Simulation summary

Compound, Symmetry, System, Theory, Result
(111) rocksalt InAs surface, Fm-3m, "terminated by a half-occupied layer of As, with In beneath", r²SCAN, Δz of surface As (positive away from the slab center) 0.04 Å
(100) VWO4 surface, Cmmm, "O-terminated, with VWO2 beneath", r²SCAN, Δz of surface O (positive away from the slab center) -0.02 Å
Nb3VSe6, P6322, "(10-10) surface, ending in half a plane of Nb2Se4 over Nb2VSe4", r²SCAN, Δz of surface Se (positive away from the slab center) 0.12 Å; Δz of surface Nb (positive away from the slab center) -0.37 Å
(11-20) KMo3Te3 surface, P6_3/m, "Te-terminated, with Te and Mo beneath", r²SCAN+rVV10, Δz of surface Te (positive away from the slab center) -0.04 Å
(010) Mg8AgZn2 surface, C2/m, "Mg8AgZn2-terminated, with Mg8AgZn2 beneath", r²SCAN, Δz of surface Ag (positive away from the slab center) -0.29 Å; Δz of surface Zn (positive away from the slab center) -0.03 Å
(211) ScFeB4 surface, Pbam, "ScFeB4-terminated, with ScFeB4 beneath", r²SCAN, Δz of surface Sc (positive away from the slab center) -0.05 Å; Δz of surface Fe (positive away from the slab center) -0.18 Å
(001) BiInS2 surface, C2/m, "terminated by a half-occupied layer of In, with S beneath", r²SCAN+rVV10, Δz of surface In (positive away from the slab center) -1.11 Å
(010) Ca5Ga2Sb6 surface, Pbam, "terminated by a half-occupied layer of Ca, with Ca and Sb beneath", r²SCAN+rVV10, Δz of surface Ca (positive away from the slab center) -0.29 Å
(100) half-Heusler MgCuBi surface, F-43m, "terminated by a half-occupied layer of Cu, with MgBi beneath", r²SCAN, Δz of surface Cu (positive away from the slab center) -0.60 Å
(110) Fe2NiPdN surface, P4/mmm, "terminated by a half-occupied layer of Fe, with NiPdN beneath", r²SCAN, Δz of surface Fe (positive away from the slab center) -0.20 Å
(111) BaSr2Ca surface, Fm-3m, "terminated by a half-occupied layer of Ba, with Sr beneath", r²SCAN, Δz of surface Ba (positive away from the slab center) -0.04 Å
(01-12) alpha-Al2O3 surface, -, "O-terminated, with Al beneath", r²SCAN, Δz of surface O (positive away from the slab center) -0.05 Å